DFT results

α-Al₂O₃ in R3̄c, no. 167, Hᵢ–Mg_Al complex, charge +1, spin 1/2, about C1 symmetry; r2SCAN on HSE06 geometries (remark: this charge is never the stable one); total spin-up minus spin-down population of the Al atoms -0.02 electrons; total spin-up minus spin-down population of the H atoms 0.00 electrons; total spin-up minus spin-down population of the Mg atoms 0.00 electrons; total spin-up minus spin-down population of the O atoms 1.02 electrons
AlN, V_N–O_N complex, charge +1, spin 1/2, about Cs symmetry; HSE06 hybrid DFT; total spin-up minus spin-down population of the Al atoms 0.70 electrons; total spin-up minus spin-down population of the N atoms 0.22 electrons; total spin-up minus spin-down population of the O atoms 0.07 electrons